Simulation summary

According to optB88-vdW//rev-vdW-DF2, adsorbed CH$_3$OH on Al/Sc-terminated Al$_3$Sc(111) (remark: the same calculation in rev-vdW-DF2 missed its lab check) has an E$_{ads}$ (negative if bound) of -0.93 eV and a ΔE$_f$ (vs. CH$_4$(g), H$_2$O(g), H$_2$(g)) of 0.22 eV. According to HSE06-D3(BJ)//r2SCAN+rVV10, the reaction O-[C3H9Si]* + Ru(acac)2(CO)2 → O-Ru(acac)(CO)2* + [C3H9Si]acac (Ru(acac)2(CO)2 = bis(acetylacetonato)dicarbonylruthenium) at a full inhibitor layer of (dimethylamino)trimethylsilane (bound by SiMe3(NMe2) + H* → SiC3H9* + C2H7N; 2.8 per nm²), less one molecule per cell, on amorphous SiO$_2$ surface with an OH density of 4.1 nm⁻² (1.45 nm² cell) (remark: not checked against measurements; a higher saddle may lie on the way; crowded by its periodic images; one patch of a glass that a learned potential made; the slab has a lower form) has an activation energy from the adsorbed state of 3.23 eV. According to RPBE//rev-vdW-DF2, the elementary step SiBrCH$_3$* + * → CH$_3$* + SiBr* on Si-terminated TaSi$_2$(10-12) (remark: a lower path, on which other bonds change too, may exist) has a forward barrier E$_a$,fwd, referenced to the adsorbed reactant of 1.39 eV. According to rev-vdW-DF2 on r2SCAN+rVV10 geometries, the reaction Y-O + H2O → Y-OH + H-O of one molecule with one Y-O bond in a-Y$_2$Si$_2$O$_7$ (at one 2.31 Å bond picked as typical, with the attacked Y bonded to 7 O, and the leaving O to 1 Si and 2 Y at angles of 87° and 127° to the bond) (remark: not checked against measurements; a learned potential made the glass; other bonds change too; the search is unsure in glasses with a metal) has an insertion energy of the intact molecule from the gas phase to a site beside the bond in the empty glass of 0.04 eV.